DFT results

Crystal, Space group, System, Method, Reciprocal of the direction-averaged inverse hole effective mass [m_0]
vanadyl phosphate (VPO5), "P4/nmm, no. 129", "sheet, 2 layers", LDA, 1.411